First-principles data

Crystal  Case  Method  Remark  Log10 of the rate constant of the reaction from the adsorbed state in s⁻¹ (250 °C)
amorphous SiO2 surface with an OH density of 4.1 nm⁻²  reaction O-H* + RuCp2 → O-Ru(C5H5)* + CpH (RuCp2 = bis(cyclopentadienyl)ruthenium) at a full inhibitor layer of butylphosphonic acid (bound by BuPO3H2 + OH* → PC4H10O3* + H2O; 3.4 per nm²), less one molecule per cell,, in-plane cell area 1.45 nm², pressure of the gas 10 Pa  transition-state theory on rev-vdW-DF2//r²SCAN+rVV10  not checked against measurements; an unconfirmed saddle; one patch of a glass that a learned potential made; the slab has a lower form; with estimated vibrations  -10.7
clean tungsten (110) surface  reaction Hf(NEtMe)4 → Hf(NEtMe)3* + NEtMe* (Hf(NEtMe)4 = tetrakis(ethylmethylamido)hafnium) at a full inhibitor layer of acetic acid (bound by AcOH → C2H3O2* + ½ H2; 7.4 per nm²), less one molecule per cell,, in-plane cell area 1.48 nm², pressure of the gas 10 Pa  transition-state theory on rev-vdW-DF2//r²SCAN+rVV10  not checked against measurements; from a constrained structure, not a true saddle; the inhibitors move aside, over an unknown barrier; with estimated vibrations  -40.1